Simulation summary

We ran HSE06 on r2SCAN geometries on an O atom (bonded to 1 In, 2 Ga and 1 Zn; 2.64 Å from the defect) at interstitial H (charge -1; as H on metal; nearest metals Ga at 1.7 Å, Zn at 1.8 Å, Ga at 2.9 Å, Zn at 2.9 Å and Ga at 3.2 Å) in glassy InGaZnO<sub>4</sub> (remark: such values missed their lab check; a learned potential made the glass; usually not the lowest form at this charge) and found that its quadrupole coupling C_Q of ¹⁷O is -3.16 MHz.
When the reaction OH* + HCOOH → O2CH* + H2O on amorphous SiO2 with 4.1 OH per nm² (1.45 nm² cell, gas at 10 Pa) is calculated with transition-state theory on rev-vdW-DF2//r2SCAN+rVV10 (remark: this method missed its lab check on sticking probabilities; a higher saddle may lie on the way; an unconfirmed saddle; one patch of a glass that a learned potential made; other bonds change too; the slab has a lower form; with estimated vibrations), the log10 of the net rate per site in s⁻¹, ignoring competing reactions (150 °C) is -2.7, the log10 of the net rate per site in s⁻¹, ignoring competing reactions (250 °C) is -2.4, the log10 of the net rate per site in s⁻¹, ignoring competing reactions (350 °C) is -2.2 and the log10 of the net rate per site in s⁻¹, ignoring competing reactions (450 °C) is -2.0.